Simulation summary

DFT-HSE06 run on TaW5Mo4 (P4/mmm, #123) (remark: doubtful) finished: average DOS within approximately ±0.2 eV of the Fermi level = 0.374 states/eV per atom
WC run on V2RhPt3(110) surface (Pmm2, #25), 8.7 Å film finished: average DOS within approximately ±0.2 eV of the Fermi level = 1.092 states/eV per atom
DFT-PBEsol run on HgBiAs (P3m1) finished: average DOS within approximately ±0.2 eV of the Fermi level = 0.337 states/eV per atom, mean carrier speed at the Fermi energy = 8.101 10⁵ m/s, Hill-averaged shear modulus GH = 16.24 GPa, E_Hill = 42.58 GPa, C11 = 71.91 GPa, C12 = 20.01 GPa
BEEF-vdW run on Zr2CoNiSb2 (I-42d), (110) surface, 8.5 Å film finished: average DOS within approximately ±0.2 eV of the Fermi level = 0.537 states/eV per atom
DFT-PBEsol run on ScHfIr2 (I4/mmm) finished: average DOS within approximately ±0.2 eV of the Fermi level = 0.476 states/eV per atom, mean carrier speed at the Fermi energy = 5.519 10⁵ m/s, Hill-averaged shear modulus GH = 73.70 GPa, E_Hill = 197.2 GPa, C11 = 285.3 GPa, C12 = 139.6 GPa
EV93 run on Rh4Al(110) surface (I4/m, #87), 8.4 Å film finished: average DOS within approximately ±0.2 eV of the Fermi level = 1.318 states/eV per atom
DFT-HSE06 run on Zr2TiGa2(101) surface (P4/mbm, #127), 5.0 Å film finished: average DOS within approximately ±0.2 eV of the Fermi level = 0.445 states/eV per atom, spin polarization near the Fermi level = 15.30 %, largest local magnetic moment (spin contribution) = 0.987 μB
r²SCAN+SOC run on BaPtZn (P63/mmc) finished: average DOS within approximately ±0.2 eV of the Fermi level = 0.432 states/eV per atom
rVV10 run on MoVS4 (Cm, #8), 2D form, 1 layer finished: average DOS within approximately ±0.2 eV of the Fermi level = 0.572 states/eV per atom
DFT-r2SCAN run on TiMo2RuN4 (P-3m1), (11-20) surface, 7.1 Å film (remark: doubtful: the average over energy may be far from the value at the Fermi level itself, and can even change the other way) finished: average DOS within approximately ±0.2 eV of the Fermi level = 0.601 states/eV per atom
v2-sregTM run on Ti3V2C5 (C2/m, #12) finished: average DOS within approximately ±0.2 eV of the Fermi level = 0.337 states/eV per atom
HISS run on Pt2Pd2Ni5(100) surface (C2/m, #12), 10.4 Å film (remark: doubtful: the cells may be in different spin or electronic states, so their differences needn't come from the stated change) finished: average DOS within approximately ±0.2 eV of the Fermi level = 0.260 states/eV per atom, spin polarization near the Fermi level = -17.44 %, largest local magnetic moment (spin contribution) = 1.385 μB
vdW-DF run on MoIr, slab model of the (110) surface, about 10 Å thick ({100} on the underlying cubic axes), with Co for the outermost Ir finished: average DOS within approximately ±0.2 eV of the Fermi level = 1.093 states/eV per atom, spin polarization near the Fermi level = -16.80 %
MS1 run on Ni5SnAs2, (001) film, about 11 Å thick (on the ordered crystal's own axes) finished: average DOS within approximately ±0.2 eV of the Fermi level = 0.609 states/eV per atom
DFT-HSE06 run on Pd2NiTe4(010) surface (C2/m, #12), 10.2 Å film finished: average DOS within approximately ±0.2 eV of the Fermi level = 0.453 states/eV per atom
OFR2 run on Sr2InSn (P21/m) finished: average DOS within approximately ±0.2 eV of the Fermi level = 0.554 states/eV per atom